formula & space group & functional & cell volume per atom [Å³/atom] \\
\hline
LaPd$_{4}$AlIn intermetallic & I-4m2, tetragonal & r2SCAN & 18.3 \\
titanium tungsten oxide (TiWO$_{4}$) & Pnc2, orthorhombic & CHGNet 0.3.0 (machine-learned potential) & 11.5 \\
lanthanum aluminum gallium oxide (La$_{2}$AlGaO$_{6}$) & P2$_{1}$/c, monoclinic & MACE-MPA-0 (machine-learned potential) & 11.7 \\
Pb2ZrSnO6 & R3 & r2SCAN & 14.1 \\